Computed values

Formula, System, Functional, Remark, Electron-impact total ionization cross section (TICS) at 70 eV [Å²], Electron-impact total ionization cross section (TICS) at 100 eV [Å²], Electron-impact total ionization cross section (TICS) at 200 eV [Å²], Electron-impact total ionization cross section (TICS) at 500 eV [Å²], Electron-impact total ionization cross section (TICS) at 1000 eV [Å²]
gaseous Mg(SiMe3)Cl, name: chloro(trimethylsilyl)magnesium, binary-encounter-Bethe (BEB) theory on G0W0 levels//ωB97X-D3(BJ), not checked against measurements, 20.0, 18.8, 14.2, 7.98, 4.75
gaseous RhI2, name: rhodium diiodide, binary-encounter-Bethe (BEB) theory on G0W0 levels//ωB97X-D3(BJ), not checked against measurements; a ground state's spin is unsure, 16.7, 15.6, 11.8, 6.74, 4.04